DFT results

B4C [Cm], holes
functional: HSE06+SOC
maximum S²σ/τ at 300 K for abs(S) ≥ 100 μV/K: 3.7 ×10¹⁰ W/(m K² s)
maximum S²σ/τ at 600 K for abs(S) ≥ 100 μV/K: 31 ×10¹⁰ W/(m K² s)

AgCuZnSnTe<sub>4</sub> [I-4]
functional: HSE06+SOC
intrinsic electrical conductivity in the a direction divided by the relaxation time at 300 K: 0.0085 ×10¹⁸ per Ω m s
intrinsic electrical conductivity in the a direction divided by the relaxation time at 600 K: 0.32 ×10¹⁸ per Ω m s
intrinsic electrical conductivity in the a direction divided by the relaxation time at 900 K: 1.4 ×10¹⁸ per Ω m s
undoped electrical conductivity over relaxation time along the c axis at 300 K: 0.0072 ×10¹⁸ per Ω m s
undoped electrical conductivity over relaxation time along the c axis at 600 K: 0.26 ×10¹⁸ per Ω m s
undoped electrical conductivity over relaxation time along the c axis at 900 K: 1.1 ×10¹⁸ per Ω m s